Calculated properties

LAK on r2SCAN geometries predicts that an O atom (bonded to 3 In and 1 Zn; 3.75 Å from the defect) at interstitial H (charge +1; as a hydroxyl; nearest metals In at 2.5 Å, In at 2.7 Å, In at 2.7 Å, Ga at 2.7 Å and Ga at 2.8 Å) in amorphous InGaZnO₄ (a-InGaZnO₄) (remark: such values missed their lab check; a learned potential made the glass) has a quadrupole coupling C_Q of ¹⁷O of -2.04 MHz.
LAK on r2SCAN geometries gives an O atom (bonded to 2 In, 1 Ga and 1 Zn; 3.92 Å from the defect) at an O vacancy (charge 0; the missing O was bonded to 3 In and 1 Ga; nearest metals Ga at 1.8 Å, In at 2.0 Å, In at 2.4 Å, In at 2.5 Å and Ga at 3.5 Å) in amorphous indium gallium zinc oxide with an atomic ratio of In:Ga:Zn = 2:1:2 (remark: such values missed their lab check; a learned potential made the glass; the sign means little, as η is near 1) a quadrupole coupling C_Q of ¹⁷O of 0.97 MHz.